formula	symmetry	method	mean atomic volume [Å³/atom]
AuScGe2Se4	I4/mmm	r2SCAN+rVV10	21.7